| crystal | symmetry | case | theory | remark | defect pairing energy (negative when pairing is favourable) [eV] |
|---|---|---|---|---|---|
| Ga6Al2P2SiSb5 | Amm2 | far pair | HSE06 hybrid DFT | doubtful: it includes the strain energy of another functional's geometry | 0.028 |
| In3Si3PTe8 | C2/m | far pair | MACE-MPA-0+D3(BJ) (machine-learned potential) | - | -0.004 |
| Sr4Pt2Cu6PbAs7 | Cm | middle pair | DFT (PBEsol) | doubtful: the cells may differ in a second way, such as a distortion that only some of them made, so their differences needn't come from the stated change | -0.252 |
| Ru4BeSn7 | Cm | middle pair | TM | doubtful: it includes the strain energy of another functional's geometry | -0.269 |
| Mg2Nb16C9 | C2/m | middle pair | PET-MAD-S 1.6 (machine-learned potential) | - | 0.000 |
| Ga13Si2Al5B5As25 | Cm | middle pair | HSE06 hybrid DFT | doubtful: it includes the strain energy of another functional's geometry | 0.263 |
| FeGe5N6O3 | P1 | far pair | PBE0 | doubtful: it includes the strain energy of another functional's geometry | -0.035 |
| YZr5Ti6Ir6 | P-1 | far pair | vdW-DF2 | doubtful: it includes the strain energy of another functional's geometry | 0.003 |